First-principles data

Calculations on dissociation of adsorbed cyclo[C(CH₂CH₃)(O)CHCHCHCHCH] into cyclo[C(CH₂CH₃)(O)CCHCHCHCH]* and H* on Mo(321) with RPBE//rev-vdW-DF2 (remark: not checked against measurements) yield a reaction energy with each species adsorbed separately of 0.07 eV. Calculations on the reaction O-H* + (O)2Zr(C5H5)(NMe2)* → (O)3Zr(C5H5)* + HNMe2 (later ligand exchange; following O-H* + ZrCp(NMe2)3 → O-Zr(C5H5)(NMe2)2* + HNMe2 and then O-H* + O-Zr(C5H5)(NMe2)2* → (O)2Zr(C5H5)(NMe2)* + HNMe2; the grafted Zr is bonded to two O of the surface) on amorphous SiO₂ with 4.1 OH/nm² (1.45 nm² slab cell) with HSE06-D3(BJ)//r²SCAN+rVV10 (remark: not checked against measurements; may be largely strain; one patch of a glass that a learned potential made) yield a net reaction energy to the desorbed, separated products of 0.33 eV, a ΔE(ads. products), pre-desorption reaction energy of -0.22 eV and a desorption energy of the gas-phase product of 0.55 eV.